Computed values

Compound	Symmetry	System	Theory	Remark	Result
wurtzite-type Al0.67Sc0.33N(0001) capacitor with Co-terminated CoAl(001) electrodes at zero bias	-	8 cation layers, cation-ordered alloy with the minority species in zigzag chains, CsCl-structured CoAl strained into lattice match with the film, sharp-interface monodomain model	r2SCAN+rVV10	not checked against measurements	minor principal strain imposed on the electrode to fit the film (positive in tension) 0.1 %; major principal strain imposed on the electrode to fit the film (positive in tension) 4.5 %
Ba,Mo-codoped polar orthorhombic HfO2 (Pca2₁) with 6.25% Ba and 6.25% Mo on the cation sites	-	relaxed lattice parameters and positions (zero stress), one Hf28Ba2Mo2O64 SQS, no configurational averaging	r2SCAN+rVV10	-	effective CN of O 3.1; mean bond length at O sites 2.111 Å
O-site N in amorphous In-Ga mixed oxide ([In]:[Ga] = 3:1)	-	defect charge 0, three N–In bonds of 2.18, 2.22 and 2.28 Å	r2SCAN meta-GGA	a learned potential made the glass	Bader charge of that N -1.15 e
H-terminated Si(001)-(2×1) except at the reaction site	-	reaction PH2C(CH3)3(g) → PHC(CH3)3* + H* (dissociative adsorption) at the two atoms of one dimer (bare Si and bare Si), 2.36 nm² slab cell	r2SCAN+rVV10	-	P-Si bond length of the newly formed bond in the product 2.26 Å; H-Si bond length of the newly formed bond in the product 1.49 Å
gas-phase reaction SnMe3(O2CH) → SnMe3 + O2CH	-	-	ωB97M(2)//PBE0-D3(BJ)	not checked against measurements	bond strength as the dissociation enthalpy at T = 298 K 419.6 kJ mol⁻¹
bond scission in Mo(NH3)I* to give MoI* and NH3* on a β-Mo2N(001) slab terminated by Mo and N atoms	-	-	RPBE//rev-vdW-DF2	this method puts whole depositions too far uphill; the program warned about an electronic state	ΔEr (each adsorbed species calculated separately) 0.27 eV
CO/In0.5Ga0.5As(110) adsorption system with a bare substrate	-	molecular adsorption, coverage 0.69 nm⁻²	RPBE-D3//r2SCAN+rVV10	the same calculation in r2SCAN+rVV10 missed its lab check; the alloy is an ordered stand-in	adsorption energy E_ads (negative = exothermic) -0.28 eV
CdTe	F-43m	[100] tensile deformation with full transverse and shear relaxation	RPBE	not checked against measurements; in r2SCAN an instability sets in before the peak	ε_eng at peak tensile stress 42.5 %
RP-type layered perovskite Sr4Ti3O10	-	(001) film at 0% biaxial strain, space group Cmce, the ideal Ruddlesden-Popper cell's axes a ≤ b	DFT (PBEsol)	the same calculation in r2SCAN+rVV10 missed its lab check; r2SCAN+rVV10 missed a lab check of how strain shifts anatase's soft mode	soft phonon frequency for polarization along a 40 cm⁻¹; b-axis soft-mode frequency 40 cm⁻¹; polar soft-mode frequency ωSM along c 175 cm⁻¹; fraction of the a-axis ionic permittivity due to the soft mode 0.49; proportion of the ionic dielectric response along b arising from the soft phonon 0.49; relative weight of the soft mode in the phonon part of the permittivity (E ∥ c) 0.32
Rh	Fm-3m	freestanding 0.76 nm (100) film, slab of 4 atomic layers, ordered H adlayer (6.9 atoms/nm²) on the top surface, 300 K, transport along [011]	RPBE on rescaled r2SCAN geometries	not checked against measurements; functionals differ widely on its moments	ballistic-limit G/W 17.9 G₀/nm; conductance per unit cross-section in the ballistic limit 1.80 ×10¹⁵ S/m²; Sharvin conductance per unit area relative to the bulk value 0.795; electrical conductivity normalized to the bulk value for the same constant relaxation time 0.472; ballistic conductance normalised by that of the bare film for the same transport direction 0.894
elementary step *CH2OH → *HCHO + *H on the Si/Ti-terminated (131) facet of TiSi2 (C54 structure, a < b < c)	-	-	r2SCAN+rVV10//rev-vdW-DF2	not checked against measurements	ΔEr (each adsorbed species calculated separately) -0.58 eV
alpha-quartz SiO2	-	C substitutional on O paired with a Ge substitutional on Si, charge 0, C1 symmetry, local vibrational mode: the only one, an asymmetric Si-C-Ge stretch, in a phonon gap	r2SCAN meta-GGA	its lab check passed, but had no case like this	mode frequency (harmonic) 1029 cm⁻¹; vibrational frequency in the harmonic approximation with the defect's C labelled as ¹³C rather than ¹²C 1000 cm⁻¹
low-density amorphous InGaZnO4 (5.53 g/cm³)	-	O atom (neighbours Zn at 1.91 Å (which has 4 O), Zn at 2.04 Å (4 O), In at 2.18 Å (6 O), In at 2.25 Å (5 O)), undefected host, quenched structure no. 1	LAK ΔSCF on r2SCAN geometries	not checked against measurements; a learned potential made the glass	O 1s XPS binding energy shift vs. the mean over O atoms in the defect-free film -0.34 eV
CH3 adsorption complex on clean Cu(111)	-	molecular adsorption, coverage 1.14 nm⁻²	rev-vdW-DF2	-	shortest bond from adsorbate C to surface Cu 2.23 Å
short-circuited Ru(0001)/HfO2(001)/Ru(0001) capacitor with a polar Pca2_1 film	-	8 cation planes thick, hcp Ru strained to fit the film, abrupt single-domain model, polarization counted from cubic fluorite, planes counted from the interface that the polarization points away from	r2SCAN+rVV10	not checked against measurements; the electrode is strained by up to 6.4%	N(EF) in cation plane 1 0.070 per eV per cation; N(EF) in cation plane 2 0.0038 per eV per cation; N(EF) in cation plane 3 0.00024 per eV per cation; N(EF) in cation plane 4 2.1e-05 per eV per cation; N(EF) in cation plane 5 5.2e-05 per eV per cation; N(EF) in cation plane 6 0.00055 per eV per cation
fcc Ag	-	substitutional W atom	r2SCAN meta-GGA	the same calculation in PBEsol missed its lab check	relaxation volume ΔV_rel -0.2 Å^3; dE_f/dε for biaxial strain in the (111) plane, tension positive 1 meV/%; slope of defect formation energy vs. axial tensile strain, uniaxial stress in the [100] direction 0 meV/%
gaseous InBr2I	-	name: dibromoiodoindium	r2SCAN-D4//ωB97X-D3(BJ)	not checked against measurements; probably a little low, as the bonds to iodine come out too short	vertical EA 1.29 eV; anion VDE 3.26 eV
vacancy of O at the 180° domain wall on (11-20) in R3c LiNbO3	-	Y wall, q = +2, defect at rhombohedral fractional coordinates (0.25, 0.625, 0.875) of the non-polar parent, wall area per defect 82 Å²	r2SCAN+rVV10	not checked against measurements	DW migration barrier, defect-free, same wall area 0.212 eV
zinc-blende GeSi	-	Sb substitutional on Ge, ordered model, q = +1, without phonon-carrier scattering	HSE06 (partly with r2SCAN force constants) + T-matrix and Boltzmann transport	the same calculation in r2SCAN missed its lab check on dopants that give free carriers; the real, disordered material conducts heat much less well	κL at 300 K with 1 × 10¹⁷ defects/cm³ 133 W m⁻¹ K⁻¹; lattice thermal conductivity at 300 K for a defect concentration of 1 × 10¹⁸ cm⁻³ 131 W m⁻¹ K⁻¹; phonon thermal conductivity at 300 K and a defect density of 1 × 10¹⁹ cm⁻³ 121 W m⁻¹ K⁻¹; kph (300 K, defect conc. 1e20 cm⁻³) 79.4 W m⁻¹ K⁻¹; lattice thermal conductivity κL (300 K, 1e21 defects/cm³) 33.2 W m⁻¹ K⁻¹
amorphous multicomponent oxide with In, Ga and Zn cations in a mole ratio of 3:1:2	-	O atom (bonded to 2 In and 1 Ga at 1.88 to 2.17 Å), undefected host, quenched structure no. 1	LAK on r2SCAN geometries	such values missed their lab check; a learned potential made the glass	electric quadrupole coupling constant C_Q of the O-17 nucleus 4.47 MHz
loss of one O atom from adsorbed CCHCH(O)CHC to the Ir(111) surface, leaving CCHCHCHC* and O*	-	-	r2SCAN+rVV10//rev-vdW-DF2	not checked against measurements	ΔEr (each adsorbed species calculated separately) -0.72 eV
symmetric [1-210] tilt GB on the (10-11) plane in hcp Hf	-	-	r2SCAN meta-GGA	not checked against measurements	work of separation relative to the crystal's relaxed free surfaces 3.72 J m⁻²; bulk work of separation W_sep for the same planes as the GB 3.90 J m⁻²
Al on Hf's site in a stack of monoclinic HfO2(010) between Mo(110) electrodes	-	10.4 Å from the electrode's outer plane at interface 1, in the monoclinic HfO2, at a site bonded to 7 O, 9.4×10¹³ per cm²	r2SCAN meta-GGA	one site in one model	stable charge state for EF at the electrode Fermi level -1 e; number of electrons donated to the metal gate by the defect, Bader partitioning -0.22; Bader charge on Al 2.60 e; nearest-neighbour distance of the Al atom (Al–O) 1.85 Å
Mo(CH3NCH2)(N(CH3)2)3 adsorbed on Mo(110)	-	-	optB88-vdW//rev-vdW-DF2	the same calculation in rev-vdW-DF2 missed its lab check	E_f (vs. Mo(s), CH4(g), NH3(g), H2(g)) 4.45 eV
conversion of Al(CH3CH(CH2)CH3)2 and TaBr5 into Al(CH3CH(CH2)CH3)2Br and TaBr4 (all adsorbed) on the aluminum-terminated (110) face of Al3Ta	-	-	harmonic transition-state theory on RPBE//rev-vdW-DF2	-	log10 kb (s⁻¹ per site, unit coverages) at 300 °C -0.5
gas-phase reaction SnMe(NH2)3 → SnMe(NH2)2 + NH2	-	-	CCSD(T)//PBE0-D3(BJ)	not checked against measurements	bond strength as the dissociation enthalpy at T = 298 K 314.5 kJ mol⁻¹
wurtzite BeO	P63mc	interstitial H, charge +1, no free-carrier scattering, averaged over directions	HSE06 (partly with r2SCAN force constants) + T-matrix and Boltzmann transport	the same calculation in r2SCAN missed its lab check on dopants that give free carriers; the defect's scattering is probably a little low; rough, as an atom is too loosely held to be harmonic	κL at 300 K with 1 × 10¹⁷ defects/cm³ 382 W m⁻¹ K⁻¹; lattice thermal conductivity at 300 K for a defect concentration of 1 × 10¹⁸ cm⁻³ 375 W m⁻¹ K⁻¹; phonon thermal conductivity at 300 K and a defect density of 1 × 10¹⁹ cm⁻³ 328 W m⁻¹ K⁻¹; kph (300 K, defect conc. 1e20 cm⁻³) 178 W m⁻¹ K⁻¹; lattice thermal conductivity κL (300 K, 1e21 defects/cm³) 57.5 W m⁻¹ K⁻¹
amorphous Si3N4 film surface with NH2 and NH site densities of 4.3 and 4.3 nm⁻², respectively	-	reaction [C4H11N]* + HfCl4 → [C4H11N]·HfCl4 at a full inhibitor layer of butylamine (bound by BuNH2 → C4H11N*; 1.7 per nm²), less one molecule per cell,, cell footprint 1.16 nm², gas pressure set to 10 Pa	transition-state theory on optB88-vdW//r2SCAN+rVV10	not checked against measurements; its edge-sharing tetrahedra may be unusually reactive; one patch of a glass that a learned potential made; the reference layer relaxed to a lower form; the slab has a lower form; with estimated vibrations	log10 k_fwd (k_fwd in s⁻¹, adsorbed reactant) at 250 °C -9.1
Sc7P3	P63mc	-	rev-vdW-DF2	not checked against measurements	E_form (from solid Sc and black phosphorus) -1.01 eV/atom
gas-phase reaction Ni(PF3)2 → Ni(PF3) + PF3	-	-	CCSD(T)//PBE0-D3(BJ)	-	bond strength as the dissociation enthalpy at T = 298 K 152.9 kJ mol⁻¹
TiO2 in its rutile form	-	(110) film clamped to the lattice of IrO2, space group Cmm2, the ideal rutile cell's axes a ≤ b	DFT-LDA	not checked against measurements; the cell is polar, so this may be a frozen ferroelectric's response; undoped rutile TiO2 comes out much too soft	polarization estimated from nominal ionic charges 42.4 μC cm⁻²
reaction CpH* → (Cp)* + H* on Si-terminated TiSi(210) (axes b < c < a)	-	-	r2SCAN+rVV10//rev-vdW-DF2	the same calculation in rev-vdW-DF2 missed its lab check; the saddle is mainly another motion than the bond's breaking	forward activation barrier from the adsorbed reactant 0.37 eV; transition-state energy referenced to the vapour-phase reactant -0.63 eV